We ran r²SCAN+rVV10 on CsGeSbTe₃ (P2₁/m) and found that its me* is 0.32 m0. We ran r²SCAN on BaB4S7 (Pmn21) and found that its me* is 0.68 m0. When Na2MnHfTe4 (P2/m) is calculated with r²SCAN+rVV10, the me* is 0.41 m0. When Cs₂NaPuCl₆ (I4/m) is calculated with r²SCAN+rVV10, the me* is 40.00 m0. When RaCdOSe (P63mc) is calculated with r²SCAN+rVV10, the me* is 0.20 m0. When SrIr₂As₂ (P3₂21) is calculated with r²SCAN, the me* is 0.49 m0. When C₂H₃AgN₄ (C2/c) is calculated with r²SCAN+rVV10, the me* is 1.80 m0. When Cs₂Rb₂ZnAs₂ (R3̄m) is calculated with r²SCAN+rVV10, the me* is 0.29 m0. We ran r²SCAN+rVV10 on CaAl2Si2-type BaMg₂As₂ and found that its me* is 0.40 m0. When Ba₂LaCo₂TaO₈ (P2/m) is calculated with r²SCAN+U, the me* is 0.47 m0. We ran r²SCAN on CsK₂PdF₅ (P4/mbm) and found that its me* is 23.00 m0. When Ni2InSbO6 (R3) is calculated with r²SCAN+U, the me* is 0.31 m0. When Li7NpS6 (R3) is calculated with r²SCAN, the me* is 5.80 m0. When K₂NaLiS₂ (Ibam) is calculated with r²SCAN, the me* is 0.35 m0. We ran r²SCAN on La₂AgCuO₂Te₂ (P4̄m2) and found that its me* is 1.30 m0. When Li₄ScCrO₆ (C2) is calculated with r²SCAN+U, the me* is 4.30 m0. When cubic germanium monotelluride is calculated with HSE06 + SOC, the me* is 0.09 m0. We ran r²SCAN on potassium aurate (Cmcm) and found that its me* is 1.20 m0. We ran r²SCAN on magnesium silicon phosphide (Pna2₁) and found that its me* is 0.60 m0. We ran r²SCAN on Bi₁₂SnO₂₀ (I23) and found that its me* is 0.72 m0. We ran r²SCAN on CaP₃O₉ (C222₁) and found that its me* is 4.20 m0. When Mg₆GeO₈ (Fm3̄m) is calculated with r²SCAN, the me* is 0.38 m0. When CsNi(CN)₂Br (I4/mmm) is calculated with r²SCAN, the me* is 7.20 m0. We ran r²SCAN on Sr₂BiRuO₆ (P2₁/c) and found that its me* is 0.67 m0. When SrPdUO₆ (P3̄1c) is calculated with r²SCAN, the me* is 7.70 m0. When MnWO₃F₂ (Cmcm) is calculated with r²SCAN+U, the me* is 2.20 m0. We ran r²SCAN+U on Na₄ZnFeO₆ (C2) and found that its me* is 20.00 m0. We ran r²SCAN on KZnPd2F8 (P-1) and found that its me* is 5.10 m0. When YCuSe₂ (P2/m) is calculated with r²SCAN, the me* is 0.41 m0. When NaPuSiS₄ (P1̄) is calculated with r²SCAN, the me* is 10.00 m0. We ran r²SCAN on Cs₂KTbF₆ (I4/m) and found that its me* is 0.49 m0. When aluminium sulfide (C2/m) is calculated with r²SCAN, the me* is 0.62 m0.